Within r2SCAN+U, perovskite samarium chromite (at 600 kelvin) is found to have a lattice thermal conductivity of 4.5 W/(m K), an isotopically pure lattice thermal conductivity of 4.6 W/(m K), a lattice thermal conductivity in 100 nm grains of 3.1 W/(m K), a lattice thermal diffusivity of 1.3 mm²/s, an isochoric heat capacity of 3.40 MJ/(m³ K) and a heat capacity weighted anharmonic linewidth percent of frequency of 3.3.

Within r²SCAN, CaUO4 [R-3m] (at 300 K) is found to have a lattice thermal conductivity of 10 W/(m K), an isotopically pure lattice thermal conductivity of 10 W/(m K), a lattice thermal conductivity in 100 nm grains of 7.3 W/(m K), a lattice thermal diffusivity of 3.9 mm²/s, an isochoric heat capacity of 2.57 MJ/(m³ K) and a heat capacity weighted anharmonic linewidth percent of frequency of 1.8.

orthorhombic NiCu₃ [Cmmm] was studied in r²SCAN, where its mean linear thermal expansion (1000 K) equals 14.5 ppm/K.

orthorhombic AgFeF₄ [Cmcm] was studied in r2SCAN+U and HSE06, where its strongest infrared line equals 516 cm-1, its strongest infrared line's intensity equals 399 km/mol, its total infrared intensity equals 1937 km/mol and its highest polar longitudinal frequency equals 618 cm-1.